RuSnPb7 (space group P-6) was studied in MACE-MPA-0 (machine-learned potential) (remark: doubtful: the cell and its end members may not have kept one structure), where its mixing energy relative to RuSn8 and RuPb8 in the P-62m structure equals 24.11 meV atom⁻¹.